Computed values

When the gas-phase reaction between HfF4 and SiCl2 yielding the insertion product Hf(SiCl2F)F3 is calculated with ωB97X-D3(BJ), the r(Hf···F) in the product (cleaved bond) is 3.84 angstrom, the Mayer bond index for the cleaved Hf-F bond in the product is 0.00, the new Hf–Si bond length in the product is 2.68 angstrom, the Mayer bond order between the newly bonded Hf and Si atoms in the product is 0.77, the new Si–F bond length in the product is 1.59 angstrom and the Mayer bond order between the newly bonded Si and F atoms in the product is 1.17.
We ran ωB97X-D3(BJ) on gaseous HfF(OH)3 (name: fluorotrihydroxohafnium) and found that its distance between Hf and F is 1.929 angstrom, its distance between the central Hf atom and a coordinating O atom is 1.927 angstrom, its θ_F-Hf-O is 108 ° and its angle O-Hf-O is 111 °.
When the transition structure for the gas-phase insertion reaction between HfF4 and SiH2 to give Hf(SiH2F)F3 (singlet path, step 2 of 2) is calculated with ωB97X-D3(BJ), the hafnium–fluorine distance for the bond that the reaction cleaves is 2.71 angstrom, the Mayer bond order of the Hf–F bond broken in the reaction is 0.10, the separation of the hafnium and silicon atoms between which the reaction forms a bond is 2.66 angstrom, the Mayer bond order of the Hf–Si bond formed in the reaction is 0.91, the separation of the silicon and fluorine atoms between which the reaction forms a bond is 1.67 angstrom and the Mayer bond order of the Si–F bond formed in the reaction is 0.90.
We ran ωB97X-D3(BJ) on the gas-phase reaction HfI4 + SiF(OSiH3)3 → HfFI3 + SiI(OSiH3)3 (second reactant: a molecular model of a fluoride; surface modeled: silica) and found that its length of the newly formed Hf–F bond in the first product is 1.88 angstrom, its Mayer bond order of the new Hf-F bond in the first product is 1.08, its partial atomic charge (Hirshfeld) on Hf in product 1 is 0.55 e, its d(Si–I) of the new bond in the second product is 2.43 angstrom, its Si–I Mayer bond order in the second product (new bond) is 1.07 and its Hirshfeld charge of the reaction-site Si atom in the second product is 0.53 e.